Computed values

Formula	Case	Method	Remark	Result
bare Cu(111)	reaction HfCp(NMe2)3 → Hf(C5H5)(NMe2)2* + NMe2* (HfCp(NMe2)3 = (cyclopentadienyl)tris(dimethylamido)hafnium) at a full inhibitor layer of 1-hexyne (bound by BuCCH → C6H9* + ½ H2; 6.1 per nm²), less one molecule per cell,, 1.48 nm² cell, gas at 10 Pa	transition-state theory on r2SCAN+rVV10	not checked against measurements; a surface atom is drawn up, over an unknown barrier; from a constrained structure, not a true saddle; the final products' energy is unknown; with estimated vibrations	log10 of the net rate per site in s⁻¹ at 150 °C, ignoring competing reactions -49.8; log10 of the net rate per site in s⁻¹ at 250 °C, ignoring competing reactions -41.3; log10 of the net rate per site in s⁻¹ at 350 °C, ignoring competing reactions -35.5
amorphous HfO$_2$ film surface with an areal OH density of 6.7/nm²	reaction [C2H5O]* + HfCp(NMe2)3 → NMe2* + [C2H5O]Hf(C5H5)(NMe2)2 (HfCp(NMe2)3 = (cyclopentadienyl)tris(dimethylamido)hafnium) at a full inhibitor layer of ethanol (bound by EtOH + OH* → C2H5O* + H2O; 5.9 per nm²), less one molecule per cell,, 1.19 nm² cell, gas at 10 Pa	transition-state theory on HSE06-D3(BJ)//r2SCAN+rVV10	not checked against measurements; a higher saddle may lie on the way; from a constrained structure, not a true saddle; in the adsorbed product the ligand only bridges to the surface; one patch of a glass that a learned potential made; other bonds change too; the constraint may raise the top; the separated products may be too high; with estimated vibrations	log10 of the net rate per site in s⁻¹ at 150 °C, ignoring competing reactions -31.9; log10 of the net rate per site in s⁻¹ at 250 °C, ignoring competing reactions -27.2; log10 of the net rate per site in s⁻¹ at 350 °C, ignoring competing reactions -24.0
amorphous Si$_3$N$_4$ surface with 4.3 F atoms and 4.3 NH groups per nm²	reaction HfCp(NMe2)3 → Hf(C5H5)(NMe2)2* + NMe2* (opening one of the surface's Si-N bonds; HfCp(NMe2)3 = (cyclopentadienyl)tris(dimethylamido)hafnium), 1.16 nm² cell, gas at 10 Pa	transition-state theory on optB88-vdW//r2SCAN+rVV10	r2SCAN+rVV10 missed its lab check on sticking probabilities; a higher saddle may lie on the way; crowded by its periodic images; its edge-sharing tetrahedra may be unusually reactive; one patch of a glass that a learned potential made; the adsorbed molecule has a nearly broken bond; the product can fall back, so it assumes a further step that takes 1 s; the saddle covers only part of the step; the slab has a lower form; with estimated vibrations	log10 of the net rate per site in s⁻¹ at 150 °C, ignoring competing reactions -4.2; log10 of the net rate per site in s⁻¹ at 250 °C, ignoring competing reactions -7.0; log10 of the net rate per site in s⁻¹ at 350 °C, ignoring competing reactions -8.9; log10 of the net rate per site in s⁻¹ at 450 °C, ignoring competing reactions -10.3
bare Ru(0001)	reaction Ru(EtCp)(NC4H4) → Ru(EtCp)* + NC4H4* (Ru(EtCp)(NC4H4) = (ethylcyclopentadienyl)(pyrrolyl)ruthenium) at a full inhibitor layer of butanethiol (bound by BuSH → C4H9S* + ½ H2; 5.7 per nm²), less one molecule per cell,, 1.57 nm² cell, gas at 10 Pa	transition-state theory on optB88-vdW//r2SCAN+rVV10	not checked against measurements; an unconfirmed saddle; the inhibitors move aside, over an unknown barrier; the top may be a constrained point on the way into the layer; with estimated vibrations	log10 of the net rate per site in s⁻¹ at 150 °C, ignoring competing reactions -22.5; log10 of the net rate per site in s⁻¹ at 250 °C, ignoring competing reactions -19.0; log10 of the net rate per site in s⁻¹ at 350 °C, ignoring competing reactions -18.0
methylated a-SiO$_2$ slab modeling SiOCH, bearing 2.8 Si-CH$_3$ groups and 1.4 OH groups per nm²	reaction [C7H5O2]* + Ru(EtCp)2 → EtCp* + [C7H5O2]Ru(EtCp) (Ru(EtCp)2 = bis(ethylcyclopentadienyl)ruthenium) at a full inhibitor layer of benzoic acid (bound by PhCOOH + OH* → C7H5O2* + H2O; 0.7 per nm²), 1.45 nm² cell, gas at 10 Pa	transition-state theory on r2SCAN+rVV10	not checked against measurements; a higher saddle may lie on the way; from a constrained structure, not a true saddle; one patch of a glass that a learned potential made; the slab may have a lower form; with estimated vibrations	log10 of the net rate per site in s⁻¹ at 150 °C, ignoring competing reactions -40.0; log10 of the net rate per site in s⁻¹ at 250 °C, ignoring competing reactions -32.6; log10 of the net rate per site in s⁻¹ at 350 °C, ignoring competing reactions -27.5
amorphous TiO$_2$ film surface with an areal OH density of 4.1/nm²	reaction O-H* + butanal → O-(butanal·H)*, 1.46 nm² cell, gas at 10 Pa	transition-state theory on ωB97M-V//r2SCAN+rVV10	r2SCAN+rVV10 missed its lab check on sticking probabilities; one patch of a glass that a learned potential made; the product can fall back, so it assumes a further step that takes 1 s	log10 of the net rate per site in s⁻¹ at 150 °C, ignoring competing reactions -4.9; log10 of the net rate per site in s⁻¹ at 250 °C, ignoring competing reactions -6.5; log10 of the net rate per site in s⁻¹ at 350 °C, ignoring competing reactions -7.7; log10 of the net rate per site in s⁻¹ at 450 °C, ignoring competing reactions -8.6
amorphous Ta$_2$O$_5$ film surface with an areal OH density of 4.7/nm²	reaction Ru(PhEt)(Et-chd) → Ru(PhEt)* + Et-chd (Ru(PhEt)(Et-chd) = (1-ethyl-1,4-cyclohexadiene)(ethylbenzene)ruthenium), 1.27 nm² cell, gas at 10 Pa	transition-state theory on r2SCAN+rVV10	this method missed its lab check on sticking probabilities; a lower path may exist; a structure isn't fully relaxed; one patch of a glass that a learned potential made; the saddle may be that of another motion; the slab has a lower form; with estimated vibrations	log10 of the net rate per site in s⁻¹ at 150 °C, ignoring competing reactions -20.3; log10 of the net rate per site in s⁻¹ at 250 °C, ignoring competing reactions -15.6; log10 of the net rate per site in s⁻¹ at 350 °C, ignoring competing reactions -13.5; log10 of the net rate per site in s⁻¹ at 450 °C, ignoring competing reactions -12.1
amorphous WO$_3$ with an OH density of 4.1 nm⁻², as a model of native W oxide	reaction O-H* + SiMe2(NMe2)2 → O-SiMe2(NMe2)* + HNMe2 (with further changes of bonds; SiMe2(NMe2)2 = bis(dimethylamino)dimethylsilane), 1.46 nm² cell, gas at 10 Pa	transition-state theory on HSE06-D3(BJ)//r2SCAN+rVV10	r2SCAN+rVV10 missed its lab check on sticking probabilities; a lower path may exist; one patch of a glass that a learned potential made; other bonds change too; the saddle may be that of another motion	log10 of the net rate per site in s⁻¹ at 150 °C, ignoring competing reactions 4.3; log10 of the net rate per site in s⁻¹ at 250 °C, ignoring competing reactions 4.3; log10 of the net rate per site in s⁻¹ at 350 °C, ignoring competing reactions 4.2; log10 of the net rate per site in s⁻¹ at 450 °C, ignoring competing reactions 4.2